Calculated properties

Formula	Symmetry	System	Method	Remark	Result
MgZn5O6	C2/m	-	MACE-MPA-0 (machine-learned potential)	-	V/N 10.1 Å3/atom
CaB2GeO6	R-3	Cr substituting for Ge, 1 in 4	PBEsol+U+SOC	doubtful	theoretical widest DOS gap near the Fermi level EF 1.593 eV
P3Sc4Te	P63/mmc, #194	N_P defect (site 1 of 2), substitution level 1/18	PBEsol	-	substitutional energy 0.60 eV
Sr4Mg3Zn2	C2/m	-	SG4	doubtful: it includes the strain energy of another functional's geometry	ΔEf -0.07 eV/atom
IrBi2O6	Pc	-	SevenNet-l3i5 (machine-learned potential)	-	modulus of rigidity (Hill average) 44.29 GPa; modulus of elasticity (Hill average) 109.3 GPa; Hill-averaged Poisson ratio 0.233
Ca2RuZn6(0001) slab	P-3m1, #164	17.4 Å slab	LDA	-	DOS within ~0.2 eV of EF 0.489 states/eV per atom
TaWSe4	Pmma	neutral Se vacancy (next to 2 Ta and 1 W), 24-atom cell	r²SCAN+rVV10	doubtful: the average over energy may be far from the value at the Fermi level itself, and can even change the other way	DOS within ~0.4 eV of EF 0.294 states/eV per atom
B2 MoW	-	-	MS2	-	theoretical bandgap 0.00 eV
Mn5PtNi6	Pmmm	neutral O interstitial, 24-atom cell	PBEsol	-	DOS within ~0.4 eV of EF 1.041 states/eV per atom; spin polarization near EF 18.61 %; total spin moment per cell 40.91 μ_B
B4RuU	Cmmm, #65	Va_U⁰ defect, relative to the pure elements, supercell of 24 atoms	PBEsol	-	formation energy E_f 4.26 eV
Nb	-	slab cut parallel to the (001) plane, approximately 14 Å thick, with Ti on the outermost Nb sites	HSE12	-	theoretical bandgap 0.00 eV
AlCu2RhTi2	I4/mmm, #139	-	r²SCAN	-	ΔEf -0.46 eV/atom
BiCsRbTl(010) slab	Imm2, #44	9.4 Å slab	r²SCAN	-	E_vac − E_VBM 2.24 eV
Cl6Cs2HgPd(100) slab	I4/mmm, #139	3.7 Å slab	r²SCAN	-	E_surf 0.22 J/m2
ClCuIO2Sr2(100) slab	I4mm, #107	5.9 Å slab	r²SCAN	-	average distance from each atom to its closest neighbor 2.397 Å; height difference between the highest and lowest nuclei in the film 5.503 Å; minimum nearest-neighbour distance 1.910 Å
NiGeO3	R-3	(0001) surface, 4.5 Å film	PBEsol+DMFT	-	largest long-lived d-shell local moment in the paramagnetic state 1.893 μ_B; maximum equal-time d-shell moment 1.928 μ_B
HfLaN3Nb(100) slab	P21/m, #11	16.7 Å slab	r²SCAN+SOC	-	workfunction 3.00 eV
PbSSeSn	Cm, #8	-	PET-OMat-S (machine-learned potential)	-	softest optical mode frequency at q = 0 (negative if unstable) 32.66 1/cm
EuRhSi3	I4mm, #107	Va_Eu⁰ defect, relative to the pure elements, supercell of 25 atoms	MACE-MPA-0 (machine-learned potential)	-	formation energy E_f 3.52 eV
C3NbTa2W	R3m, #160	W_Ta⁰ defect (3-fold site), supercell of 28 atoms	r²SCAN	-	mean outward NN displacement Δr around the defect -0.017 Å; largest atomic shift in the host crystal 0.031 Å
IrPTe	Pca21, #29	S_P defect, substitution level 1/8	MS1	doubtful: it includes the strain energy of another functional's geometry	substitutional energy 1.23 eV
Mg2Rh2Sr	I4/mmm, #139	-	LAK	-	ΔEf -0.35 eV/atom
CdMg2O5Zn2	C2, #5	Va_O⁰ defect (next to 2 Mg and 2 Zn), relative to the pure elements, supercell of 30 atoms	HSE06	doubtful: it includes the strain energy of another functional's geometry	formation energy E_f 4.94 eV
MgScPt4Si2	Amm2	Cu substituting for Pt (site 2 of 2), 1 in 12	PBEsol	-	substitutional energy 1.11 eV